Calculated properties

We ran DFT-LDA on TiO2 anatase ((112) epilayer, biaxial strain -0.5%, SG C2/c, parent anatase axes, a ≤ b) (remark: the same calculation in r2SCAN+rVV10 missed its lab check; r2SCAN+rVV10 missed a lab check of how strain shifts anatase's soft mode) and found that its soft-mode wavenumber along a is 240 cm⁻¹, its soft-mode frequency along the b axis is 240 cm⁻¹, its soft-mode frequency (E ∥ c) is 349 cm⁻¹, its Δε_soft/ε_ion along a is 0.39, its soft-mode fraction of the ionic dielectric constant along b is 0.39 and its soft-mode fraction of the ionic dielectric constant along c is 1. When perovskite-type SrTiO3 in which barium replaces 1 of the strontium atoms in 4 formula units ((001) film clamped to the lattice of SrVO3, space group Cmm2, pseudocubic axes a ≤ b) is calculated with GGA-PBEsol (remark: the same calculation in r2SCAN+rVV10 missed its lab check; for one orientation of the dopants; the cell is polar, so this may be a frozen ferroelectric's response; r2SCAN+rVV10 missed a lab check of how strain shifts anatase's soft mode; omits the quantum motion that keeps real SrTiO3 non-polar), the soft-mode wavenumber along a is 162 cm⁻¹, the soft-mode frequency along the b axis is 71 cm⁻¹, the soft-mode frequency (E ∥ c) is 81 cm⁻¹, the Δε_soft/ε_ion along a is 0.21, the soft-mode fraction of the ionic dielectric constant along b is 0.30 and the soft-mode fraction of the ionic dielectric constant along c is 0.40. When perovskite CaTiO3 with 4 Y for Ca and 4 Al for Ti in 8 formula units (one quasi-random cell, stress-free, space group P1, pseudocubic axes a ≤ b ≤ c) is calculated with GGA-PBEsol (remark: the same calculation in r2SCAN+rVV10 missed its lab check; the perovskite cell's tilts and polarity may come from its cation order; the cell is polar, so this may be a frozen ferroelectric's response), the soft-mode wavenumber along a is 190 cm⁻¹, the soft-mode frequency along the b axis is 173 cm⁻¹, the soft-mode frequency (E ∥ c) is 179 cm⁻¹, the Δε_soft/ε_ion along a is 0.29, the soft-mode fraction of the ionic dielectric constant along b is 0.13 and the soft-mode fraction of the ionic dielectric constant along c is 0.13. When a superlattice of alternating rutile TiO2 and HfO2 layers in the (001) orientation (alternating 2 and 1 cation layers, zero stress, space group P42/mnm, ideal rutile axes with a ≤ b) is calculated with DFT-LDA (remark: the same calculation in r2SCAN+rVV10 missed its lab check; the rutile cell can't hold a distortion that may lower it; functionals give different space groups; undoped rutile TiO2 comes out much too soft), the soft-mode wavenumber along a is 65 cm⁻¹, the soft-mode frequency along the b axis is 65 cm⁻¹, the soft-mode frequency (E ∥ c) is 201 cm⁻¹, the Δε_soft/ε_ion along a is 0.11, the soft-mode fraction of the ionic dielectric constant along b is 0.11 and the soft-mode fraction of the ionic dielectric constant along c is 0.92. We ran DFT-LDA on CaHfO3 with the perovskite structure (P21/m phase, (001) film, biaxial strain of +2%, a ≤ b in pseudocubic notation) (remark: the same calculation in r2SCAN+rVV10 missed its lab check; r2SCAN+rVV10 missed a lab check of how strain shifts anatase's soft mode) and found that its soft-mode wavenumber along a is 106 cm⁻¹, its soft-mode frequency along the b axis is 73 cm⁻¹, its soft-mode frequency (E ∥ c) is 165 cm⁻¹, its Δε_soft/ε_ion along a is 0.21, its soft-mode fraction of the ionic dielectric constant along b is 0.51 and its soft-mode fraction of the ionic dielectric constant along c is 0.15. When rock-salt MgO with 8 Be for Mg in 16 formula units (one quasi-random cell, stress-free, space group P1, pseudocubic axes a ≤ b ≤ c) is calculated with GGA-PBEsol (remark: the same calculation in r2SCAN+rVV10 missed its lab check; the rock-salt cell is probably only metastable), the soft-mode wavenumber along a is 91 cm⁻¹, the soft-mode frequency along the b axis is 91 cm⁻¹, the soft-mode frequency (E ∥ c) is 107 cm⁻¹, the Δε_soft/ε_ion along a is 0.09, the soft-mode fraction of the ionic dielectric constant along b is 0.42 and the soft-mode fraction of the ionic dielectric constant along c is 0.15. We ran r²SCAN+rVV10 on GdScO3 with the perovskite structure (P21/m phase, (001) film, biaxial strain of -3%, a ≤ b in pseudocubic notation) (remark: this method missed its lab check; r2SCAN+rVV10 missed a lab check of how strain shifts anatase's soft mode) and found that its soft-mode wavenumber along a is 181 cm⁻¹, its soft-mode frequency along the b axis is 81 cm⁻¹, its soft-mode frequency (E ∥ c) is 88 cm⁻¹, its Δε_soft/ε_ion along a is 0.17, its soft-mode fraction of the ionic dielectric constant along b is 0.19 and its soft-mode fraction of the ionic dielectric constant along c is 0.20. We ran DFT-LDA on KTaO3 with the perovskite structure (biaxially strained (001) film, ε = +2%, Amm2 structure, pseudocubic axes apc ≤ bpc) (remark: the same calculation in r2SCAN+rVV10 missed its lab check; the cell is polar, so this may be a frozen ferroelectric's response; r2SCAN+rVV10 missed a lab check of how strain shifts anatase's soft mode; the soft mode is very sensitive to the pseudopotentials) and found that its soft-mode wavenumber along a is 159 cm⁻¹, its soft-mode frequency along the b axis is 159 cm⁻¹, its soft-mode frequency (E ∥ c) is 202 cm⁻¹, its Δε_soft/ε_ion along a is 0.28, its soft-mode fraction of the ionic dielectric constant along b is 0.28 and its soft-mode fraction of the ionic dielectric constant along c is 0.87. We ran r²SCAN+rVV10 on a (001) superlattice of rutile TiO2 and ZrO2 (1 and 3 cation planes in turn, stress-free, space group Cmmm, the ideal rutile cell's axes a ≤ b) (remark: this method missed its lab check; undoped rutile TiO2 comes out much too soft) and found that its soft-mode wavenumber along a is 162 cm⁻¹, its soft-mode frequency along the b axis is 162 cm⁻¹, its soft-mode frequency (E ∥ c) is 99 cm⁻¹, its Δε_soft/ε_ion along a is 0.40, its soft-mode fraction of the ionic dielectric constant along b is 0.40 and its soft-mode fraction of the ionic dielectric constant along c is 0.42. When perovskite-type SrHfO3 in which calcium replaces 6 of the strontium atoms in 8 formula units (single SQS cell, stress σ = 0, SG P21/m, pseudocubic setting with a ≤ b ≤ c) is calculated with DFT-LDA (remark: the same calculation in r2SCAN+rVV10 missed its lab check), the soft-mode wavenumber along a is 90 cm⁻¹, the soft-mode frequency along the b axis is 104 cm⁻¹, the soft-mode frequency (E ∥ c) is 190 cm⁻¹, the Δε_soft/ε_ion along a is 0.19, the soft-mode fraction of the ionic dielectric constant along b is 0.14 and the soft-mode fraction of the ionic dielectric constant along c is 0.14. We ran DFT-LDA on rutile TiO2 with 2 Al for Ti and 1 O vacancy in 16 formula units (lowest arrangement found, (001) film at -1% biaxial strain, space group Fmm2, the ideal rutile cell's axes a ≤ b) (remark: the same calculation in r2SCAN+rVV10 missed its lab check; the rutile cell can't hold a distortion that may lower it; functionals disagree on whether it's polar; the cell is polar, so this may be a frozen ferroelectric's response; r2SCAN+rVV10 missed a lab check of how strain shifts anatase's soft mode; undoped rutile TiO2 comes out much too soft) and found that its soft-mode wavenumber along a is 89 cm⁻¹, its soft-mode frequency along the b axis is 89 cm⁻¹, its soft-mode frequency (E ∥ c) is 64 cm⁻¹, its Δε_soft/ε_ion along a is 0.29, its soft-mode fraction of the ionic dielectric constant along b is 0.29 and its soft-mode fraction of the ionic dielectric constant along c is 0.55. When Ga-substituted anatase TiO2 with 2 Ga on the Ti sublattice and 1 vacancy on the O sublattice per 12 f.u. (most stable ordering identified (C2/m), optimized at zero stress, undistorted anatase axes labeled so that a ≤ b) is calculated with DFT-LDA (remark: the same calculation in r2SCAN+rVV10 missed its lab check), the soft-mode wavenumber along a is 272 cm⁻¹, the soft-mode frequency along the b axis is 114 cm⁻¹, the soft-mode frequency (E ∥ c) is 317 cm⁻¹, the Δε_soft/ε_ion along a is 0.43, the soft-mode fraction of the ionic dielectric constant along b is 0.12 and the soft-mode fraction of the ionic dielectric constant along c is 0.20.